Computed values

With GGA-PBEsol, we obtain for tin in Pm$\bar{3}$m a density of states within about 0.4 eV of the Fermi energy of 0.550 states/eV per atom and a Γ-point frequency of the computational cell's topmost phonon branch of 118.2 cm⁻¹.
Calculations on trimolybdenum phosphide in I$\bar{4}$2m (uniaxially strained by +1.6% along [100], zero transverse strain) with BLYP yield a density of states within about 0.4 eV of the Fermi energy of 0.721 states/eV per atom.
With rSCAN, we obtain for TiV4Si3 in I4/mcm (remark: doubtful: the average over energy may be far from the value at the Fermi level itself, and can even change the other way) a density of states within about 0.4 eV of the Fermi energy of 0.759 states/eV per atom.
With GGA-PBE, we obtain for the tantalum tungsten carbide TaW$_{3}$C$_{2}$ in P6$_{3}$/mmc a density of states within about 0.4 eV of the Fermi energy of 0.657 states/eV per atom.
With r²SCAN, we obtain for intermetallic Fe$_{2}$CoPt in Amm2 (uniaxially strained by +3% along [001], zero transverse strain) a density of states within about 0.4 eV of the Fermi energy of 0.770 states/eV per atom, a degree of spin polarisation around E$_{F}$ of -67.55 % and a largest single-site spin moment (m$_{max}$) of 3.219 μ_B.
With GGA-PBEsol, we obtain for NbZrGe2Si8 in Amm2 a density of states within about 0.4 eV of the Fermi energy of 0.322 states/eV per atom.
With GGA-PBEsol, we obtain for intermetallic LaIr$_{3}$ in R$\bar{3}$m (at 16 GPa) a density of states within about 0.4 eV of the Fermi energy of 0.858 states/eV per atom.
With SCAN, we obtain for intermetallic MnFeCoPt in Pmm2 a density of states within about 0.4 eV of the Fermi energy of 0.603 states/eV per atom, a degree of spin polarisation around E$_{F}$ of -16.56 % and a largest single-site spin moment (m$_{max}$) of 3.594 μ_B.
With DFT-LDA, we obtain for AuCuSn2 in P3m1 (+2% uniaxial strain along [0001], other dimensions held) a density of states within about 0.4 eV of the Fermi energy of 0.327 states/eV per atom and a σ$_{uniaxial}$ (tensile > 0) of 3.643 GPa.
Calculations on the sodium manganese vanadium oxide Na$_{2}$Mn$_{3}$VO$_{8}$ in R$\bar{3}$m (at 8 GPa) with DFT-LDA yield a density of states within about 0.4 eV of the Fermi energy of 0.542 states/eV per atom, a degree of spin polarisation around E$_{F}$ of -7.78 % and a largest single-site spin moment (m$_{max}$) of 2.504 μ_B.
Calculations on the hafnium zirconium tantalum oxide Hf$_{2}$ZrTaO$_{8}$ in Pmm2 (+0.5% equibiaxial strain in (001)) with GGA-PBE (remark: doubtful) yield a density of states within about 0.4 eV of the Fermi energy of 0.292 states/eV per atom.
With PW91, we obtain for intermetallic Li$_{5}$CdAg$_{6}$Sn$_{4}$ in Fmm2 (uniaxial strain ε = -2% along [001]) a density of states within about 0.4 eV of the Fermi energy of 0.272 states/eV per atom.
With r2SCAN+D3(BJ), we obtain for the rubidium silver copper bromide RbAgCuBr$_{4}$ in P4$_{2}$/mmc (-2% equibiaxial strain in (100)) a density of states within about 0.4 eV of the Fermi energy of 0.170 states/eV per atom.
Calculations on AgCu3O8 in Amm2 with revPBE+D3(BJ) yield a density of states within about 0.4 eV of the Fermi energy of 0.580 states/eV per atom.
Calculations on the palladium vanadium silicide Pd$_{4}$VSi in Pmmn with r²SCAN (remark: not the ground state) yield a density of states within about 0.4 eV of the Fermi energy of 0.702 states/eV per atom, a degree of spin polarisation around E$_{F}$ of 44.55 % and a largest single-site spin moment (m$_{max}$) of 1.832 μ_B.
With GGA-PBE, we obtain for NbMoGe$_{2}$Si$_{2}$ in Pm (+1.5% equibiaxial strain in (001)) a density of states within about 0.4 eV of the Fermi energy of 0.361 states/eV per atom, an energy difference ΔE with respect to the unstrained lattice of 7.054 meV atom⁻¹ and a half-trace of the in-plane stress tensor (compression negative) of 4.656 GPa.
Calculations on HfTi$_{4}$S$_{5}$Se$_{5}$ in P3m1 with GGA-PBE yield a density of states within about 0.4 eV of the Fermi energy of 0.267 states/eV per atom.
Calculations on the hafnium zirconium niobium oxide HfZrNb$_{2}$O$_{8}$ in Pmm2 with PBE+D3(BJ) (remark: doubtful) yield a density of states within about 0.4 eV of the Fermi energy of 0.517 states/eV per atom.
Calculations on the lithium germanide Li$_{7}$Ge$_{2}$ in Cmmm (with the lattice vectors of Li$_{7}$Sn$_{2}$) with rev-vdW-DF2 yield a density of states within about 0.4 eV of the Fermi energy of 0.212 states/eV per atom.
Calculations on SiGe$_{5}$Sb$_{8}$ in Pm with DFT-LDA yield a density of states within about 0.4 eV of the Fermi energy of 0.341 states/eV per atom.
Calculations on Ti5Nb5Ge6 in Amm2 (+3.6% uniaxial strain along [100]) with GGA-PBE yield a density of states within about 0.4 eV of the Fermi energy of 0.751 states/eV per atom.
With GGA-PBE, we obtain for intermetallic FePt$_{2}$Cu in Pmmm (uniaxial strain ε = +2% along [010]) a density of states within about 0.4 eV of the Fermi energy of 0.675 states/eV per atom and a largest single-site spin moment (m$_{max}$) of 3.176 μ_B.
Calculations on Ta3AlC2 in P63/mmc (-1% biaxial strain in the (0001) plane) with r²SCAN yield a density of states within about 0.4 eV of the Fermi energy of 0.158 states/eV per atom.
With AM05, we obtain for the hafnium titanium nitride Hf$_{5}$Ti$_{3}$N$_{8}$ in C2/m (+1.8% shear deformation between [010] and [001]) a density of states within about 0.4 eV of the Fermi energy of 0.354 states/eV per atom.